Computed values

Q: What does transition-state theory on optB88-vdW//r²SCAN+rVV10 give for bis(ethylcyclopentadienyl)ruthenium adsorbed on a full inhibitor layer of butylphosphonic acid (bound by BuPO3H2 + OH* → PC4H10O3* + H2O; 0.7 per nm²) on methylated amorphous SiO₂ with 2.8 Si-CH₃/nm² and 1.4 OH/nm² (model of SiOCH) (1.45 nm² cell, gas at 10 Pa) (remark: not checked against measurements; one patch of a glass that a learned potential made; the slab may have a lower form; with estimated vibrations)?
A: The log10(θ) at adsorption-desorption equilibrium for the intact molecule, 250 °C, reactions ignored is -4.0.

Q: What does DFT (r2SCAN) give for a Zn atom (bonded to 4 O; 2.47 Å from the defect) at an O vacancy holding one H (charge -1; as H on metal; the missing O was bonded to 1 Ga and 2 Zn; nearest metals Zn at 1.8 Å, Zn at 2.5 Å, Ga at 2.7 Å, Zn at 3.4 Å and Ga at 3.8 Å) in low-density amorphous InGaZnO₄ (5.53 g/cm³) (remark: such values missed their lab check; a learned potential made the glass; metals trap two of the electrons, and in HSE06 such forms are almost never as stable as charge +1)?
A: The electric quadrupole interaction constant C_Q(⁶⁷Zn) is -34.9 MHz and the EFG tensor asymmetry is 0.44.

Task: estimate the transition-state theory on rev-vdW-DF2//r²SCAN+rVV10 result for the reaction HfCl4 → HfCl3* + Cl* at a full inhibitor layer of trimethoxy(propyl)silane (bound by Si(nPr)(OMe)3 → SiC6H15O3* + ½ H2; 1.9 per nm²) on bare ruthenium(0001) (1.57 nm² cell, gas at 10 Pa) (remark: not checked against measurements; from a constrained structure, not a true saddle; the inhibitors move aside, over an unknown barrier; the top may be a constrained point on the way into the layer; with estimated vibrations).
Answer: log10 of the net turnover frequency in s⁻¹ at 150 °C, neglecting competing reactions -1.5, log10 of the net turnover frequency in s⁻¹ at 250 °C, neglecting competing reactions -1.1 and log10 of the net turnover frequency in s⁻¹ at 350 °C, neglecting competing reactions -1.0

Task: estimate the r²SCAN on r²SCAN+rVV10 geometries result for a Hf atom (bonded to 4 F, and to 2 Cl of the surface) of intact adsorbed HfF4 on Si(100)-(2×1):Cl with Cl–Si–Si–Cl dimers (coverage 0.85 per nm²) (remark: at best metastable, as a reacted form is lower; less sure, as electrons probably drifted into a level that the hole pulls down).
Answer: Bader charge of Hf with the core hole (hole charge included) 2.92 e and core-hole-induced increase in the adsorbate's Bader electron count (overestimates CT) 0.22